YAG (Y3Al5O12) in Ia-3d, Si on Al's site, site 24d at 0.38 0 0.25 / DD-RSH-CAM (remark: further charges may be stable) / emission linewidth at 300 K for hole capture by the 0 charge state: 0.67 eV
Ba2MgMoO6 in #225, point defect Mg_Ba, in the growth that favours it most / r²SCAN with HSE06 band edges (remark: further charges may be stable) / energy of defect formation with the Fermi level at the gap centre: 2.41 eV